| formula | case | functional | remark | total desorption energy of the two gaseous products [eV] |
|---|---|---|---|---|
| α-quartz SiO2(10-10) with 7.6 vicinal silanols per nm² | etch step (*O)Si(OH)3 + H2O(g) + H2O(g) → *OH + H2O(g) + Si(OH)4(g) (H2O breaking the last Si-O back bond, with a second H2O as the proton's relay; once the site has reacted with 2 H2O), supercell cross-section 1.31 nm² | HSE06-D3(BJ)//r²SCAN+rVV10 | not checked against measurements; a better way to the gas may need less; other bonds change too | 1.80 |